Formula & Case & Method & Remark & Result \\
\hline
gaseous B(NCO)3 & name: tris(isocyanato)borane & ωB97M-V//ωB97X-D3(BJ) & - & N 2p character of the vertically ionized orbital 63 %; O 2p character of the vertically ionized orbital 32 %; root-mean-square radius of the orbital emptied on vertical ionisation 2.3 Å \\
the gas-phase dissociation BH3(OMe2) → BH3 + Me2O & - & CCSD(T)//ωB97X-D3(BJ) & not checked against measurements & energy required to break the bond at T = 0 K 0.79 eV \\